First-principles data

r2SCAN+rVV10 gives an m-HfO<sub>2</sub> (110) slab in vacuum (P21/c, 16 cation layers) (adsorbate-free) (remark: the same calculation in HSE06 missed its lab check; the k-mesh can miss a band edge) an ionisation potential from the bulk valence band maximum averaged over the two faces of 6.21 eV.